Calculated properties

When intermetallic Al3Ta in I4/mmm, #139 (TiAl3-type (D0_22), 0.2 at.% Ta-rich) is calculated with PBEsol + transition-state theory with r²SCAN vibrations (remark: the same calculation in r2SCAN missed its lab check on diffusion in compounds; a lower path may exist), the E_a(Ta, ∥ c, 300 °C) for net transport, non-tracer is 2.77 eV, the base-10 logarithm of the net-transport diffusion coefficient of tantalum along [001], as distinct from its tracer value, in cm²/s at 100 °C is -41.3, the base-10 logarithm of the net-transport diffusion coefficient of tantalum along [001], as distinct from its tracer value, in cm²/s at 300 °C is -28.2 and the base-10 logarithm of the net-transport diffusion coefficient of tantalum along [001], as distinct from its tracer value, in cm²/s at 400 °C is -24.6.
When TaSi2 (tantalum silicide) in P6222, #180 (0.2 at.% Ta-rich) is calculated with RPBE + transition-state theory with r²SCAN vibrations (remark: the same calculation in r2SCAN missed its lab check on diffusion in compounds; a lower path may exist), the E_a(Ta, ∥ c, 300 °C) for net transport, non-tracer is 1.57 eV, the base-10 logarithm of the net-transport diffusion coefficient of tantalum along [001], as distinct from its tracer value, in cm²/s at 100 °C is -25.8, the base-10 logarithm of the net-transport diffusion coefficient of tantalum along [001], as distinct from its tracer value, in cm²/s at 300 °C is -18.4 and the base-10 logarithm of the net-transport diffusion coefficient of tantalum along [001], as distinct from its tracer value, in cm²/s at 400 °C is -16.4.